{"compound": "Ni2Pd7Sb", "space_group": "P4/nmm, #129", "system": "(113)-oriented surface", "method": "r2SCAN meta-GGA", "surface energy γ [J m-2]": 1.49}